Crystal  Symmetry  Case  Method  Remark  Result
Y4AsP2Se  P2/m  -  r2SCAN meta-GGA  without LO-TO splitting  ω_max(Γ) 307 cm-1
SbNO  Cc  -  DFT (PBEsol)  -  calculated direct gap Eg,dir 1.681 eV
Hf₂S  P6₃/mmc  ε_biax = +1.2% in the (101̄0) plane  rSCAN  doubtful  density of states within about 0.2 eV of the Fermi energy 0.460 states/eV per atom
ScNaF₄  P4/mmm  -  SevenNet-0 (machine-learned potential)  without LO-TO splitting  ω_max(Γ) 432 cm-1